DFT results

[r²SCAN+rVV10] clean Ru(0001) surface, MoCl5 adsorbed on a full inhibitor layer of acetylacetone (enol) (bound by Hacac → C5H7O2* + ½ H2; 2.5 per nm²), less one molecule per cell,, 1.57 nm² cell: d_min(Cl_molecule–Ru_surface) = 2.41 Å, h(Mo) of the precursor above the uppermost heavy atom of the unperturbed layer = 0.8 Å, q_Bader of the adsorbed molecule = -1.21 e